Calculated properties

Within r2SCAN+rVV10, the reaction B-O-H* + GaMe3 → B-O-GaMe2* + CH4 (next cycle's ligand exchange; following O-H* + BCl3 → O-BCl2* + HCl and then O-BCl2* + H2O → O-BCl(OH)* + HCl and then O-BCl(OH)* + H2O → O-B(OH)2* + HCl; the grafted B is bonded to one O of the surface) on (101) surface of α-cristobalite SiO₂ with 4.9 Q³ silanols per nm² (cell area 1.63 nm²) (remark: charges from the smooth valence density) is found to have a Bader charge of the reacting O atom at the transition state of -1.46 e, a Bader charge of the reacting H atom at the transition state of 0.41 e, a Bader charge of the reacting Ga atom at the transition state of 1.40 e and a Bader charge of the reacting C atom at the transition state of -0.41 e. The reaction O-H* + O-W(NtBu)2(NMe2)* → (O)2W(NtBu)2* + HNMe2 (later ligand exchange; following O-H* + W(NtBu)2(NMe2)2 → O-W(NtBu)2(NMe2)* + HNMe2; the grafted W is bonded to one O and two OH of the surface) on hydroxylated α-Al2O3(0001), with 15.3 bridging OH per nm² (1.37 nm² cell) was studied in r2SCAN+rVV10 (remark: charges from the smooth valence density), where its Bader charge of the reacting O atom at the transition state equals -1.51 e, its Bader charge of the reacting H atom at the transition state equals 0.57 e, its Bader charge of the reacting W atom at the transition state equals 2.61 e and its Bader charge of the reacting N atom at the transition state equals -1.20 e.